DFT results

According to ωB97M-V/SMD//B3LYP-D4, the aqueous oxidation of the Si-Si bond of SiH2-SiH2 in the ring SiH2(SiH2)3 (a cluster model of amorphous silicon) by HO2⁻ (3 further explicit waters, etchant at 1 mol/L, multistep oxidation) (remark: this method missed its lab check) has a Gibbs energy barrier at 25 °C (largest rise from the reactants or any minimum reached first, even off the path) of 40.1 kJ/mol, a log10 of the Eyring rate per bond in s⁻¹ (25 °C, 1 mol/L of etchant) of 5.8 and a log10 of the second-order Eyring rate constant per bond in L mol⁻¹ s⁻¹ (25 °C, dilute limit) of 8.2.